Simulation summary

tetragonal LiBa15Zr10O35 [I-4], NSP calculation / r2SCAN meta-GGA / density: 6.07 g/cc / cohesive energy E_c: 6.47 eV/atom / electronic density of states at the Fermi level N(E_F): 0.078 per eV per atom
tetragonal TaCo2Al5 [I4/mmm] / r2SCAN meta-GGA / E_f: -0.43 eV/atom
Li4PdSn [P3m1] / r2SCAN meta-GGA / incompressibility: 40 GPa
orthorhombic Mg2ZrIn3 [Cmmm], (131)-oriented surface / BEEF-vdW, on RPBE's structures / Cl adsorption energy (BEEF-vdW): -1.96 eV
Pr2Sn2O7 [Fd-3m] / the study of doping limits (r2SCAN, against HSE06's band edges) / n-type doping limit below the CBM: -0.04 eV / p-type doping limit above the VBM: 1.02 eV
tetragonal ordered Mg0.5Cd0.5GeAs2 [I-4] / HSEsol / V/N: 24.3 Å^3/atom
hexagonal AcMg3Zn2 [P6/mmm] / r2SCAN meta-GGA / E_f: -0.20 eV/atom
rhombohedral Nd2Ga2Te [R-3m], (01-15)-oriented surface / r2SCAN meta-GGA / electron work function: 3.59 eV
hexagonal LaPtGaH2 [P63/mmc], neutral V_La, in the lanthanum-rich limit / r2SCAN meta-GGA / formation energy: 4.00 eV
orthorhombic ordered Mg0.9375Zn0.0625Hf3N [Fmm2] / r2SCAN meta-GGA / density: 10.84 g/cc / energy above the lowest-energy combination of other phases: 97 meV/atom / cohesive energy E_c: 5.87 eV/atom / electronic density of states at the Fermi level N(E_F): 0.54 per eV per atom
triclinic Ag4TeSe2 [P1] / r2SCAN+rVV10 / density: 7.61 g/cc / energy above the lowest-energy combination of other phases: 47 meV/atom / cohesive energy E_c: 3.00 eV/atom
CoSn [P6/mmm] / r2SCAN+rVV10 / density: 8.96 g/cc / energy above the lowest-energy combination of other phases: 29 meV/atom / cohesive energy E_c: 4.20 eV/atom / electronic density of states at the Fermi level N(E_F): 0.33 per eV per atom
tetragonal KInSe2 [I4/mcm] / r2SCAN+rVV10 / magnetization M: 0.00 Bohr magnetons per atom
tetragonal Zr4PtCu [I422], neutral V_Cu, in the copper-rich limit / r2SCAN meta-GGA / formation energy: 1.34 eV
Mo3Zn3N [Fd-3m], interstitial Al / r2SCAN meta-GGA / Al-induced change in net cell magnetic moment (one atom added): 0.00 Bohr magnetons
hexagonal TaNb2AlB8 [P6/mmm] / r2SCAN meta-GGA / V/N: 9.1 Å^3/atom
tetragonal V54O [P-4m2], NSP calculation / r2SCAN meta-GGA / density: 6.34 g/cc / cohesive energy E_c: 4.70 eV/atom / electronic density of states at the Fermi level N(E_F): 1.501 per eV per atom
cubic MnCo7Pd24 [Pm-3m] / r2SCAN meta-GGA / site magnetic moment (max.): 4.14 Bohr magnetons / magnetization: 0.69 T / unsigned degree of spin polarisation at E_F: 70 % / FM stabilisation energy against the most favourable competing order: 27 meV per magnetic atom
monoclinic FeCo6Al3 [P21/m], (10-2)-oriented surface / RPBE / RPBE-calculated oxygen adsorption energy ΔE_O*: -0.44 eV / ΔE_ads(CO) at the RPBE level: -1.53 eV / E_ads(O) − E_ads(CO) (RPBE): 1.09 eV
tetragonal ordered FeGe0.5Si0.5 [P4/mmm], (103)-oriented surface, NSP calculation / r2SCAN meta-GGA / surface formation energy: 1.61 J/m²
Zr2TiRh3 [P4/mmm] / r2SCAN meta-GGA / density: 8.99 g/cc / energy above the lowest-energy combination of other phases: 90 meV/atom / cohesive energy E_c: 6.19 eV/atom / electronic density of states at the Fermi level N(E_F): 0.93 per eV per atom
UTa2O7 [Imma] / r2SCAN+U / E_f: -3.31 eV/atom
orthorhombic TiV2Mo3B4 [Amm2], (113)-oriented surface / r2SCAN meta-GGA / surface formation energy: 3.42 J/m²
alpha-strontium metasilicate [C2/c] / r2SCAN0 / magnetization M: 0.00 Bohr magnetons per atom